We ran r2SCAN on N on a lattice site in cubic diamond (carbon) (N↑ − N↓ equivalent to 0 μB at q = +1 and 1 μB at q = 0) (remark: the carrier changes its orbital on the way; from an extrapolated curve; such barriers missed their lab check, and real ones can be far lower) and found that its classical barrier for electron capture at charge state +1 (configuration-coordinate diagram) is 0.00 eV. When a defect pair of substitutional F on the O site and an O monovacancy in α-aluminum(III) oxide (N↑ − N↓ equivalent to 1 μB at q = +2 and 0 μB at q = +1) is calculated with HISS (remark: the pair isn't bound at some charges; such barriers missed their lab check, and real ones can be far lower), the classical barrier for electron capture at charge state +2 (configuration-coordinate diagram) is 2.16 eV, the ΔE_b for e⁻ capture (Marcus), initial charge state +2 is 1.56 eV, the classical barrier for hole capture at charge state +1 (configuration-coordinate diagram) is 0.97 eV and the hole capture barrier from Marcus theory (initial charge state +1) is 0.99 eV. When a defect pair of substitutional Mg on the Ga site and a Ga monovacancy in beta-gallium sesquioxide (C2/m) (Ga sites with 4 O ligands, mean bond length 1.84 Å, and 4 O ligands, mean bond length 1.84 Å, net spin moment 2 μB when the charge is +2 and 1 μB when it is +1) is calculated with HSE06 (remark: the same atoms are lower as another defect; from an extrapolated curve; such barriers missed their lab check, and real ones can be far lower), the classical barrier for electron capture at charge state +2 (configuration-coordinate diagram) is 0.83 eV and the ΔE_b for e⁻ capture (Marcus), initial charge state +2 is 1.01 eV. We ran r2SCAN on substitutional C on the O site in hafnium(IV) oxide (Pca2_1) (4-fold Hf-coordinated O site, mean distance 2.18 Å, total magnetic moment 1 μB for q = +5 and 0 μB for q = +4) (remark: it has rearranged away from the named sites; one charge is never the lowest (negative U); an unsure charge correction; a lower structure may be missing; from an extrapolated curve; such barriers missed their lab check, and real ones can be far lower) and found that its classical barrier for electron capture at charge state +5 (configuration-coordinate diagram) is 1.52 eV. When Zn on Si's site in 4H-SiC (P63mc) (on the hexagonal site of Si, net spin 2 μB at charge 0 and 1 μB at charge -1, in a metastable form at charge 0 and -1) is calculated with HISS (remark: the spin is unsure; from an extrapolated curve; such barriers missed their lab check, and real ones can be far lower), the classical barrier for hole capture at charge state -1 (configuration-coordinate diagram) is 0.23 eV. We ran DD-r²SCAN on a defect pair of As on a lattice site and the Si self-interstitial in diamond cubic elemental silicon (μ_tot(q = +2) = 1 μB, μ_tot(q = +1) = 0 μB, q = +1 in a metastable atomic configuration) (remark: one charge is never the lowest (negative U); it has rearranged away from the named sites; the pair isn't bound at some charges; from an extrapolated curve; such barriers missed their lab check, and real ones can be far lower) and found that its classical barrier for hole capture at charge state +1 (configuration-coordinate diagram) is 0.00 eV. We ran DD-r²SCAN on substitutional Ni on the Ga site in zincblende gallium(III) antimonide (F-43m) (N↑ − N↓ equivalent to 2 μB at q = -1 and 1 μB at q = -2) (remark: from an extrapolated curve; such barriers missed their lab check, and real ones can be far lower) and found that its classical barrier for hole capture at charge state -2 (configuration-coordinate diagram) is 0.85 eV. We ran HSE06 on substitutional Ag on the Sn site in cassiterite (tin(IV) oxide) (N↑ − N↓ equivalent to 1 μB at q = 0 and 2 μB at q = -1) (remark: such barriers missed their lab check, and real ones can be far lower) and found that its classical barrier for electron capture at charge state 0 (configuration-coordinate diagram) is 0.07 eV, its ΔE_b for e⁻ capture (Marcus), initial charge state 0 is 0.11 eV and its hole capture barrier from Marcus theory (initial charge state -1) is 0.10 eV. We ran DD-r²SCAN on substitutional W on the Al site in wurtzite aluminium nitride (N↑ − N↓ equivalent to 4 μB at q = -1 and 5 μB at q = -2) (remark: the carrier changes its orbital on the way; such barriers missed their lab check, and real ones can be far lower) and found that its classical barrier for electron capture at charge state -1 (configuration-coordinate diagram) is 0.00 eV and its ΔE_b for e⁻ capture (Marcus), initial charge state -1 is 0.00 eV. We ran HSE06 on Mg on Ti's site in anatase TiO2 (I41/amd) (net spin 2 μB at charge +2 and 1 μB at charge +1) (remark: the same atoms are lower as another defect; the carrier changes its orbital on the way; the host also self-traps holes; from an extrapolated curve; such barriers missed their lab check, and real ones can be far lower) and found that its classical barrier for hole capture at charge state +1 (configuration-coordinate diagram) is 0.09 eV. When Ga on the P site in cubic gallium monophosphide (N↑ − N↓ equivalent to 1 μB at q = -1 and 0 μB at q = -2) is calculated with HISS (remark: such barriers missed their lab check, and real ones can be far lower), the classical barrier for electron capture at charge state -1 (configuration-coordinate diagram) is 0.41 eV, the ΔE_b for e⁻ capture (Marcus), initial charge state -1 is 0.49 eV and the hole capture barrier from Marcus theory (initial charge state -2) is 0.91 eV. When substitutional Al on the Y site in cubic yttrium sesquioxide (Ia-3) (6-fold O-coordinated Y site, mean distance 2.28 Å, total magnetic moment 1 μB for q = +1 and 0 μB for q = 0) is calculated with DD-r²SCAN (remark: the host also self-traps holes; from an extrapolated curve; such barriers missed their lab check, and real ones can be far lower), the classical barrier for hole capture at charge state 0 (configuration-coordinate diagram) is 0.03 eV. We ran HSE06 on N on the B site in boron nitride (F-43m) (N↑ − N↓ equivalent to 0 μB at q = 0 and 1 μB at q = -1) (remark: a lower electronic state was found; such barriers missed their lab check, and real ones can be far lower) and found that its classical barrier for electron capture at charge state 0 (configuration-coordinate diagram) is 0.29 eV. We ran HISS on N at an interstitial site in hafnium zirconate (Pc) (N↑ − N↓ equivalent to 0 μB at q = -1 and 1 μB at q = -2) (remark: one charge is never the lowest (negative U); the host also self-traps holes; such barriers missed their lab check, and real ones can be far lower) and found that its classical barrier for hole capture at charge state -2 (configuration-coordinate diagram) is 0.39 eV. When a defect pair of substitutional Zn on the Ga site and an As monovacancy in zincblende gallium monoarsenide (μ_tot(q = +1) = 1 μB, μ_tot(q = 0) = 0 μB, q = 0 in a metastable atomic configuration) is calculated with DD-r²SCAN (remark: one charge is never the lowest (negative U); one vibration describes it poorly; such barriers missed their lab check, and real ones can be far lower), the classical barrier for hole capture at charge state 0 (configuration-coordinate diagram) is 0.15 eV. When substitutional Se on the O site in wurtzite zinc monoxide (N↑ − N↓ equivalent to 1 μB at q = +1 and 0 μB at q = 0) is calculated with HISS (remark: such barriers missed their lab check, and real ones can be far lower), the classical barrier for electron capture at charge state +1 (configuration-coordinate diagram) is 1.16 eV, the ΔE_b for e⁻ capture (Marcus), initial charge state +1 is 1.49 eV and the hole capture barrier from Marcus theory (initial charge state 0) is 0.00 eV.